Formula & Symmetry & System & Method & Remark & Result \\
\hline
Ga₆P₄SbAs & Pm, No. 6 & - & PET-MAD-S 1.6+D3(BJ) (machine-learned potential) & - & lowest optical-branch frequency at the BZ center (negative for an imaginary mode) 53.23 cm^-1 \\
NiFe & R3̄m, No. 166 & - & LDA & - & lattice parameter a 2.430 Å; lattice parameter c 12.07 Å; average Fe-site bond length (12 nearest neighbors) 2.442 Å \\
ordered ScIn₀.₅Al₀.₅O₃ & R3, No. 146 & same cell size and shape as Sc₂GaAlO₆ & LDA & - & mean nearest-neighbour (NN) spacing 1.918 Å; average In-site bond length (6 nearest neighbors) 2.134 Å \\
ordered Sn₀.₅Ge₀.₅ & P6₃/mmc, No. 194 & - & PET-MAD-S 1.6 (machine-learned potential) & doubtful: it relaxed to a cell whose proportions differ from the given one's by over 8% & energy relative to the P2/c phase 44.56 meV per atom \\
ordered SrTi₀.₅Hf₀.₅O₃ & P4/mmm, No. 123 & - & PBE & - & average volume per atom 13.2 Å³ per atom \\
Mg₂CrSO₈ & Amm2, No. 38 & - & PBEsol & - & average volume per atom 11.6 Å³ per atom \\
EuRhIn & Pnma & - & PBE+U & - & average volume per atom 23.7 Å³ per atom \\
thortveitite-type indium digermanate & C2/m, No. 12 & under 6 GPa pressure & r2SCAN & - & longest In–neighbour distance in the first coordination sphere 2.201 Å; relative volume variation -3.867 % \\